{"formula": "vacant O site near the boundary between non-crystalline HfO2 and non-crystalline InGa3Zn2O8", "case": "at a depth of 5.0 Å in amorphous InGa3Zn2O8 from interface 2, with 2 Ga and 1 In nearest neighbors", "xc": "TASK", "remark": "one site in one model; one charge is only metastable; the glass itself may hold the carrier; a nearby site is lower; a lower state of another sort isn't counted; includes a wider rearrangement of the stack; not converged with the cell's size; a lower structure may be missing; the same calculation in HSE06 missed its lab check", "+2/+1 CTL referenced to the VBM of amorphous InGa3Zn2O8 [eV]": 3.03}
{"formula": "surface dissociation step CH3C(CH2)CH3* + * → CH3C(CH2)CH2* + H* on N/Ti-terminated TiN(100)", "xc": "harmonic transition-state theory on optB88-vdW//rev-vdW-DF2", "remark": "the same calculation in rev-vdW-DF2 missed its lab check on barriers", "lg(k_fwd/s⁻¹) at 200 °C": 0.2, "lg(k_fwd/s⁻¹) at 300 °C": 2.2, "lg(k_fwd/s⁻¹) at 400 °C": 3.7, "300 °C reverse rate constant per site at unit coverages, log10(k/s⁻¹)": 5.1, "reactive sticking coefficient at 300 °C (log10)": -7.9}
{"formula": "amorphous indium gallium oxide with an atomic In:Ga ratio of 3:1", "case": "O atom (bonded to 4 In; to 3 In without the defect; 3.26 Å from the defect) at an O vacancy holding one H (charge -1; as H on metal; the missing O was bonded to 3 In and 1 Ga; nearest metals Ga at 1.3 Å, In at 1.7 Å, In at 2.6 Å, In at 2.6 Å and In at 3.7 Å)", "xc": "r2SCAN meta-GGA", "remark": "not checked against measurements; a learned potential made the glass; metals trap two of the electrons, and in HSE06 such forms are almost never as stable as charge +1; without the cell's charged background, about 0.2 eV higher per unit of positive charge; with the core hole its sign may differ", "initial-state contribution to the O 1s binding energy shift from the average over O atoms in the defect-free film [eV]": -0.15, "O 1s BE shift (initial state only, same atom, defective minus pristine) [eV]": 0.10}
{"formula": "W(110) (clean surface)", "case": "C atom (bonded to 3 C and Ru) of intact adsorbed Ru(EtCp)2, coverage = 0.88/nm2", "xc": "PBEsol ΔSCF on r²SCAN+rVV10 geometries", "remark": "not checked against measurements; partly dissociated, with a bond stretched by over 18%", "core-level C 1s binding-energy shift (relative to C bonded to 3 C and Ru in gaseous Ru(EtCp)2, after adding the adsorbate-free surface's work function) [eV]": -0.41}
{"formula": "diamond-cubic germanium", "case": "O interstitial paired with N on a lattice site (O_i–N_Ge), -1 charge state, lattice parameters fixed at experimental values", "xc": "r2SCAN meta-GGA", "remark": "such values missed their lab check; one k-point can split like atoms by about 0.3 eV", "initial-state Ge 2p BE shift vs. pristine bulk (one atom, 4.4 Å from defect center) [eV]": -0.32, "initial-state Ge 2p BE shift vs. pristine bulk (one atom, 4.6 Å from defect center) [eV]": -0.45, "initial-state Ge 2p BE shift vs. pristine bulk (one atom at 5.0 Å from the defect center, lower-valued of 2 distinct environments there) [eV]": -0.48, "initial-state Ge 2p core-level binding energy shift relative to the pristine crystal for an atom 5.0 Å from the defect center (higher value of 2 inequivalent site types at that distance) [eV]": -0.13}
{"formula": "α-Al2O3 (0001) (hydroxylated, bridging OH: 15.3 nm⁻²)", "case": "surface O atom (bonded to 2 Al, and to Al of the adsorbate; accepting an H bond from O; 0.1 Å above the adsorbate-free surface's top heavy atom) beside the adsorbed product of the step O-AlEt2* + H2O → O-AlEt(OH)* + C2H6 (earlier: AlEt3 monomer binds at O-H and loses Et as C2H6), coverage = 0.73/nm2", "xc": "PBEsol ΔSCF on r²SCAN+rVV10 geometries", "remark": "its lab check passed, but had no case like this; the product may have lower forms", "O 1s binding energy (referenced to the vacuum level of the adsorbate-free surface, calibrated to one measured line) [eV]": 534.24, "oxygen 1s core-electron binding energy shift (ΔCEBE) from the same level in the substrate [eV]": -0.10}
{"formula": "interstitial oxygen in amorphous indium gallium zinc oxide (In:Ga:Zn = 4:1:1)", "case": "at a site where it rests at charge 0 as a peroxide ion, with O bonded to Ga at 1.94 Å, Zn at 2.11 Å, In at 2.47 Å, and O bonded to In at 2.25 Å, In at 2.29 Å", "xc": "HISS", "remark": "a learned potential made the glass; not checked against measurements, and a related check on crystals missed; a single hole may be bound too weakly; one site in one model", "U_eff [eV]": 0.58}
{"formula": "tetragonal pentatungsten trisilicide", "case": "DFT-r2SCAN optimised crystal structure", "xc": "DFT (PBEsol)", "specific Sharvin conductance, (001) plane [×10¹⁵ S/m²]": 0.441, "specific Sharvin conductance, (100) plane [×10¹⁵ S/m²]": 0.507, "specific Sharvin conductance, (110) plane [×10¹⁵ S/m²]": 0.486, "specific Sharvin conductance, (101) plane [×10¹⁵ S/m²]": 0.468, "specific Sharvin conductance, (111) plane [×10¹⁵ S/m²]": 0.476}
{"formula": "surface dissociation step AlH2F* + * → AlHF* + H* on Al/Ir-terminated IrAl(110)", "xc": "harmonic transition-state theory on optB88-vdW//rev-vdW-DF2", "remark": "the same calculation in rev-vdW-DF2 missed its lab check on barriers; a bond is so stretched that an adsorbate may be little more than its pieces", "lg(k_fwd/s⁻¹) at 200 °C": 12.7, "lg(k_fwd/s⁻¹) at 300 °C": 12.9, "lg(k_fwd/s⁻¹) at 400 °C": 13.0, "300 °C reverse rate constant per site at unit coverages, log10(k/s⁻¹)": 9.9}
{"formula": "amorphous Ga2O3 (a-Ga2O3)", "case": "Ga atom (neighbours O at 1.86, 1.87, 1.88 and 1.88 Å; nearest metal Ga at 3.18 Å; 4.46 Å from the defect) at an O vacancy (charge +1; the missing O was bonded to 3 Ga; nearest metals Ga at 1.7 Å, Ga at 2.0 Å, Ga at 2.8 Å, Ga at 3.1 Å and Ga at 3.4 Å)", "xc": "LAK on r²SCAN geometries", "remark": "not checked against measurements; a learned potential made the glass; it may ionize in a larger cell; the isotropic part lacks core polarization; this form is never the stable one in HSE06", "⁶⁹Ga Fermi-contact hyperfine constant [MHz]": 116, "⁶⁹Ga principal HFCC (smallest in magnitude) [MHz]": 114, "⁶⁹Ga hyperfine tensor eigenvalue of second-largest magnitude [MHz]": 114, "principal ⁶⁹Ga HFCC (largest in magnitude) [MHz]": 119}
{"formula": "amorphous In-Zn oxide (In:Zn = 2:1)", "case": "O atom (bonded to 3 In and 1 Zn at 2.01 to 2.23 Å), defect-free, quenched sample 2", "xc": "r2SCAN meta-GGA", "remark": "such values missed their lab check; a learned potential made the glass", "electric quadrupole coupling constant C_Q of the O-17 nucleus [MHz]": -2.09, "EFG asymmetry parameter η": 0.31}
{"formula": "the aqueous cleavage of the Ge-O bond of GeH3-OH by H2O2 (keeping its O-O bond)", "case": "3 further explicit waters, etchant at 1 mol/L, an alternative to the lowest path found, associative path", "xc": "r²SCAN-D4/SMD//B3LYP-D4", "remark": "this method missed its lab check; rough, as a constrained structure stands in for a saddle", "ΔG‡ at 25 °C (maximum rise in G from the reactants or any prior minimum) [kJ/mol]": 70.1}
{"formula": "B3-type AlN with cation-site occupancies of 16.7% Mg and 16.7% Zr", "case": "0 GPa, Al32Mg8Zr8N48 quasirandom supercell, single configuration", "xc": "r²SCAN+rVV10", "mean qB(Al) [e]": 2.48, "mean qB(Zr) [e]": 2.25, "mean qB(Mg) [e]": 1.69, "mean qB(N) [e]": -2.31}
{"formula": "AlN(0001) surface with three quarters of its outermost Al atoms capped by NH2 and the remainder by NH3", "case": "etch step *Al + *NH2 + HF(g) + NH3(g) → *Al-F + NH3(g) + NH3(g) (HF turning NH2 into NH3, with NH3 as the proton's relay), A_cell = 1.00 nm²", "xc": "r²SCAN+rVV10", "remark": "not checked against measurements; the polar slab has an unscreened field", "activation energy from the adsorbed state [eV]": 1.44, "relative TS energy (separated reactants = 0) [eV]": 0.29, "reverse activation energy from an intermediate [eV]": 0.37}
{"formula": "model 2 of the SiO2/Si(001) interface", "case": "Si atom (bonded to 2 O at 1.59 to 1.61 Å, 1 F at 1.61 Å and 1 Si at 2.38 Å; bonded to the added F; 0.6 Å into the Si from the interface) at a regular Si-Si bond with added 2 F (charge 0; 1.1 Å into the Si from the interface) in a stack", "xc": "HSE06 ΔSCF", "remark": "atoms' shifts narrowly missed their lab check; one small model of the interface; the frozen core made Si's shifts 12% too large in test molecules", "Si 2p binding energy shift with respect to the average in the interior of defect-free silicon [eV]": 2.69}
{"formula": "SiH3(NMe2) adsorbed on bare Si0.5Ge0.5(100), with buckled dimers (p(2×2))", "case": "coverage 0.82 per nm², reacted: split into SiH3 (on Ge) and C2H6N (on Si), 1 Si-N bond opened", "xc": "ωB97M-V//r²SCAN+rVV10", "remark": "the same calculation in r2SCAN+rVV10 missed its lab check; one random arrangement of the alloy; other products may be lower", "reactive adsorption energy from the gas (negative if exothermic) [eV]": -2.22}
{"formula": "indium-doped HfO2 in the polar Pca2_1 phase, In on 6.25% of cation sites with compensating V_O on 1.56% of O sites", "case": "cell and ions relaxed to zero stress, single Hf30In2O63 SQS cell, single-domain state, 1 along the long axis, 3 along P measured from the fluorite phase", "xc": "HSE06 hybrid DFT", "remark": "not checked against measurements", "d33 [pm/V]": -1.3, "d31 [pm/V]": -3.7, "d32 [pm/V]": -1.2, "d15 [pm/V]": -2.6, "d24 [pm/V]": 5.5, "d33,f piezo coefficient of a clamped thin film (c-axis direction) [pm/V]": -2.70}
{"formula": "single-layer Ga2S3 with an α-In2Se3-type structure", "case": "at -2% biaxial strain, in a form that is polar, but stacked as AbBaC, on the polar form's lattice", "xc": "r²SCAN+rVV10", "remark": "not checked against measurements", "energy relative to the polar phase [meV per 5-atom cell]": 8.20}
{"formula": "low-density a-InGaZnO4 model with ρ = 5.24 g·cm⁻³", "case": "In atom (bonded to 6 O; 3.33 Å from the defect) at an O vacancy holding one H (charge -1; as H on metal; the missing O was bonded to 2 Ga and 1 Zn; nearest metals Zn at 1.5 Å, Ga at 1.7 Å, Ga at 2.1 Å, In at 3.3 Å and In at 3.8 Å)", "xc": "LAK on r²SCAN geometries", "remark": "such values missed their lab check, which had only other elements; a learned potential made the glass; metals trap two of the electrons, and in HSE06 such forms are almost never as stable as charge +1", "¹¹⁵In NMR quadrupolar coupling parameter C_Q [MHz]": -275}
{"formula": "an O vacancy near the interface of amorphous HfO2 on amorphous InGaZn4O7", "case": "0.1 Å into the amorphous InGaZn4O7 from interface 2, total charge +1, reaction: H in the O vacancy → the vacancy + H on a nearby anion", "xc": "r2SCAN meta-GGA", "remark": "one path at one site in one model; not checked against measurements", "activation barrier in the forward direction [eV]": 2.02}
{"formula": "tetragonal (P42/nmc) Hf0.5Zr0.5O2 with Ce on 9.38% of the cation sites", "case": "stress-free, one quasi-random Zr15Hf14Ce3O64 cell", "xc": "HSE06 hybrid DFT", "remark": "not checked against measurements", "shortest edge length of the pseudo-cubic unit cell [Å]": 5.098, "intermediate axis length of the pseudocubic unit cell [Å]": 5.103, "pseudocubic long-axis length [Å]": 5.217}
{"formula": "iridium", "sg": "Fm-3m", "case": "one bromine atom captured by a single vacancy, Br neighboring 12 Ir, incl. vacancy formation, μ_Br from Br2(g)", "xc": "r²SCAN+rVV10 on rescaled r²SCAN geometries", "remark": "not checked against measurements", "solution energy E_sol excluding zero-point energy [eV]": 4.69, "solution energy E_sol with r²SCAN ZPE [eV]": 4.70}
{"formula": "low quartz (silica)", "case": "Au interstitial (Au_i), charge 0, spin 1/2, about C1 symmetry, nucleus: Au with 4 O at 2.33 to 2.65 Å and 1 Si at 2.42 Å, part of the defect and with the most spin", "xc": "HSE06 hybrid DFT", "remark": "transition-metal guests' couplings missed their lab check; this charge is never the stable one", "A_iso(¹⁹⁷Au) [MHz]": 2313, "axial hyperfine constant b of the ¹⁹⁷Au nucleus (where A∥ = a + 2b) [MHz]": 2.00}
{"formula": "rocksalt-structured Ga0.75Sc0.25N with substitutional Y at a cation fraction of 16.7%", "case": "0 GPa, Ga28Sc12Y8N48 quasirandom supercell, single configuration", "xc": "DFT (PBEsol)", "remark": "the same calculation in HSE06 missed its lab check", "theoretical band gap (counting any defect levels) [eV]": 1.44}